Q: What does HSE give for NaBi2NbO6(010) [P21/c] (9.1 Å film)?
A: The surface energy per unit area is 0.5 J/m².

Q: What does r²SCAN give for Ti2SnN(11-20) [P63/mmc] (6.3 Å film)?
A: The surface energy per unit area is 1.6 J/m².

Q: What does r²SCAN give for ScCo6Ge6(10-11) [P6/mmm] (3.8 Å film)?
A: The surface energy per unit area is 1.5 J/m².

Task: estimate the BLYP result for the (101) surface of PtAl4Ge [P4/mmm] (6.9 Å film) (remark: doubtful: it includes the strain energy of another functional's geometry).
Answer: surface energy per unit area 0.6 J/m²

Q: What does r²SCAN give for the (001) surface of SrPd2Sb [Pnma] (9.5 Å film)?
A: The surface energy per unit area is 1.0 J/m².

Q: What does MACE-MPA-0 (machine-learned potential) give for the (100) surface of marcasite-type NiSe2 [Pnnm] (12.1 Å film)?
A: The surface energy per unit area is 0.6 J/m².

Task: estimate the HSE result for MnGe2(101) [I4/mcm] (13.2 Å film) (remark: doubtful: it includes the strain energy of another functional's geometry).
Answer: surface energy per unit area 0.5 J/m²

Q: What does HSE12 give for SrBiBS4(110) [C2/m] (11.2 Å film) (remark: doubtful: it includes the strain energy of another functional's geometry)?
A: The surface energy per unit area is 0.3 J/m².

Q: What does optB88-vdW give for CaMg6Zn6(10-11) [P6/mmm] (4.2 Å film) (remark: doubtful: it includes the strain energy of another functional's geometry)?
A: The surface energy per unit area is 1.1 J/m².

Task: estimate the rev-vdW-DF2 result for the (010) surface of Cd2HgS2Se [Imm2] (6.3 Å film) (remark: doubtful: it includes the strain energy of another functional's geometry).
Answer: surface energy per unit area 0.4 J/m²

Q: What does GGA-PBEsol give for the (11-20) surface of LaZnSi [P-6m2] (10.4 Å film)?
A: The surface energy per unit area is 1.4 J/m².

Task: estimate the PET-OMat-S (machine-learned potential) result for the (001) surface of wolframite-type FeVO4 [P2/c] (4.8 Å film) (remark: not the ground state).
Answer: surface energy per unit area 0.6 J/m²